With r²SCAN+rVV10, we obtain for Sb<sub>6</sub>Te<sub>2</sub>Se in No. 164 (temperature: 300) (remark: without scattering by electrons; metallic, and in good metals electrons carry most of the heat; the lattice part leaves out scattering by electrons, so may be too high) a highest directional κ<sub>L</sub> at 300 K (r2SCAN+vdW) of 5.4 W/mK, a Tr(κ<sub>L</sub>)/3 of the isotopically pure material at 300 K (BTE, r2SCAN functional) of 3.77 W/mK, a lattice thermal conductivity κ<sub>a</sub> at 300 K from r2SCAN BTE calculations of 5.40 W/mK, a b-axis lattice thermal conductivity at 300 K from the Boltzmann transport equation with r2SCAN of 5.40 W/mK and a κ<sub>ph</sub> ∥ c (300 K, BTE, r2SCAN) of 0.37 W/mK.
With r²SCAN+rVV10, we obtain for GaSi<sub>2</sub>Se in No. 164 (temperature: 300) a highest directional κ<sub>L</sub> at 300 K (r2SCAN+vdW) of 31.1 W/mK, a Tr(κ<sub>L</sub>)/3 of the isotopically pure material at 300 K (BTE, r2SCAN functional) of 22.73 W/mK, a r2SCAN BTE 4ph share of heat-carrying phonon scattering at T = 300 K of 6.8 %, a r2SCAN BTE mean free path Λ<sub>50</sub> at 50% thermal conductivity accumulation at 300 K of 92.6 nm, a lattice thermal conductivity κ<sub>a</sub> at 300 K from r2SCAN BTE calculations of 31.10 W/mK and a b-axis lattice thermal conductivity at 300 K from the Boltzmann transport equation with r2SCAN of 31.10 W/mK.
With r²SCAN+rVV10, we obtain for Re<sub>2</sub>PS<sub>4</sub>I<sub>2</sub> in No. 2 (temperature: 300) a highest directional κ<sub>L</sub> at 300 K (r2SCAN+vdW) of 5.3 W/mK, a Tr(κ<sub>L</sub>)/3 of the isotopically pure material at 300 K (BTE, r2SCAN functional) of 3.15 W/mK, a r2SCAN BTE 4ph share of heat-carrying phonon scattering at T = 300 K of 12.0 % and a r2SCAN BTE mean free path Λ<sub>50</sub> at 50% thermal conductivity accumulation at 300 K of 25.6 nm.
With r²SCAN+rVV10, we obtain for ordered W<sub>0.5</sub>Mo<sub>0.5</sub>S<sub>2</sub> in No. 164 (temperature: 300) a highest directional κ<sub>L</sub> at 300 K (r2SCAN+vdW) of 153.2 W/mK, a Tr(κ<sub>L</sub>)/3 of the isotopically pure material at 300 K (BTE, r2SCAN functional) of 132.58 W/mK, a r2SCAN BTE 4ph share of heat-carrying phonon scattering at T = 300 K of 3.8 %, a r2SCAN BTE mean free path Λ<sub>50</sub> at 50% thermal conductivity accumulation at 300 K of 313.0 nm, a lattice thermal conductivity κ<sub>a</sub> at 300 K from r2SCAN BTE calculations of 153.19 W/mK and a b-axis lattice thermal conductivity at 300 K from the Boltzmann transport equation with r2SCAN of 153.19 W/mK.
With r²SCAN+rVV10, we obtain for GeSbSe in C2/m a highest directional κ<sub>L</sub> at 300 K (r2SCAN+vdW) of 5.8 W/mK.
Calculations on Al<sub>2</sub>Si<sub>4</sub>O<sub>12</sub> in No. 2 with r²SCAN+rVV10 yield a highest directional κ<sub>L</sub> at 300 K (r2SCAN+vdW) of 30.8 W/mK.
With r²SCAN+rVV10, we obtain for MgSi2As2Br2 in R-3m (temperature: 300) a highest directional κ<sub>L</sub> at 300 K (r2SCAN+vdW) of 29.0 W/mK, a Tr(κ<sub>L</sub>)/3 of the isotopically pure material at 300 K (BTE, r2SCAN functional) of 20.04 W/mK, a r2SCAN BTE 4ph share of heat-carrying phonon scattering at T = 300 K of 16.0 %, a r2SCAN BTE mean free path Λ<sub>50</sub> at 50% thermal conductivity accumulation at 300 K of 91.2 nm, a lattice thermal conductivity κ<sub>a</sub> at 300 K from r2SCAN BTE calculations of 29.04 W/mK and a b-axis lattice thermal conductivity at 300 K from the Boltzmann transport equation with r2SCAN of 29.04 W/mK.